ordered Mg₀.₄Hg₀.₂Zn₀.₄Se [I4̄m2], external pressure of 1.5 GPa | GGA-PBEsol | minimum optical phonon frequency ω_min at the Γ point (imaginary modes negative): 25.64 1/cm